Computed values

HISS gives TbAgTe₂ [P-42₁m, tetragonal] (remark: not the ground state) a magnetic moment of 1.50 μB/atom.
r2SCAN-L predicts that TiAlBr₂Cl₄ [P-1, triclinic] has a largest spin moment on one atom of 0.879 μB.
r2SCAN+rVV10 gives the (11-20) surface of YNi4ZnSn2 [R-3m] (4.2 Å film) a surface energy of 1.56 J/m2.
DFT-HSE06 gives a substitutional Sn impurity at the Bi site (Sn_Bi) in Pt₂BiTe₃ [P-3m1, trigonal] (substitution level 1/6) a substitution energy of -0.12 eV.
DFT (LDA) predicts that CsK₂InBr₄ [I4/mmm, tetragonal] has a bulk modulus of 23 GPa.
MACE-MPA-0 (machine-learned potential) predicts that Ti₃Pt₂NiGe₃ [Imm2, orthorhombic] has a volume of 17.2 Å³/atom.
DFT-HSE06 gives the (100) surface of ZrNbNO3 [P21] (5.0 Å film) a calculated smallest direct gap of 3.826 eV.
DFT-PBEsol gives the (010) facet of In₂Ga₂As₃Sb [Cm, monoclinic] (10.6 Å thin film) an electron affinity of 4.20 eV.
DFT-PBEsol predicts that the (11-20) facet of Zr₄AlC₂Sb [P-6m2, hexagonal] (6.7 Å thin film) has a surface energy of 1.97 J/m2.
r2SCAN+D3(BJ)-ATM predicts that a sheet of indium(III) sulfide [Pbam, orthorhombic] (1 layer thick) has a cleavage energy of 0.30 J/m2.
DFT-PBEsol predicts that MgHg₂S₃ [Cmc2₁, orthorhombic] has a hole mass (harmonic mean over directions) of 0.300 m_e, a shear modulus (Hill average) of 16.12 GPa, a Young's modulus (Hill average) of 44.32 GPa, a highest zone-centre vibration of the computed cell of 343.9 cm⁻¹, a Poisson's ratio (Hill average) of 0.374 and a longitudinal speed of sound in a polycrystal of 3.687 km/s.
DD-r2SCANH gives a neutral Cs vacancy (site 1 of 3) in Cs3KS2 [P-4m2] (24-atom cell) a net spin moment of the cell of 1 μB and a largest spin moment on one atom of 0.218 μB.
BLYP gives the (111) facet of Ti₂Rh₆B [Fm-3m, cubic] (4.5 Å thin film) (remark: doubtful: it includes the strain energy of another functional's geometry) a surface energy of 1.75 J/m2.
DFT-r2SCAN predicts that a substitutional Au impurity at the Nb site (Au_Nb) (11-fold site) in pentaniobium trisilicide [I4/mcm, tetragonal] (5% Au substitution) has a lattice constant a of 6.596 Å, a lattice constant c of 11.88 Å, a mean distance from the doped site to its 11 nearest neighbours of 2.910 Å and a change in volume per atom of 0.283 %.
DFT-PBEsol predicts that Ba2Bi2NiTe2O12 [R-3] has a formation energy of -1.62 eV/atom.
r2SCAN+rVV10 gives Se substituting for Bi (8-fold site) in RuBi2O6 [C2/m] (1 in 8) a density of states within about 0.4 eV of the Fermi level of 0.351 states/eV per atom.